First-principles data

At the LDA (VWN) level, KNa2TlBrCl3 [No. 6] shows a calculated band gap of 3.40 eV.